Formula & Method & Remark & Result \\
\hline
YSi on Si(110), with segregated Al & r2SCAN & - & energy per unit interface area 0.92 J m-2 \\
TaN(10$\bar{1}$1) (P$\bar{6}$2m) on top of tetragonal BaO$_{2}$(001) & r2SCAN+rVV10 with HSE06 band edges & this method failed a lab check: a barrier's change between two metals on one substrate & Schottky barrier height for electrons 2.83 eV; Schottky barrier height for holes 1.03 eV \\
amorphous Al2Si2O7 on monolayer MoS2 & dielectric-dependent PBE0 & a learned potential made the glass; this method failed its lab check & theoretical insulator band gap 8.554 eV \\
rhombohedral YOF(0001) on a monoclinic TiS$_{3}$(10$\bar{1}$) substrate & r2SCAN+rVV10 with HSE06 band edges & - & valence-band offset (YOF minus TiS$_{3}$) -2.12 eV; conduction-band offset (YOF minus TiS$_{3}$) 3.45 eV \\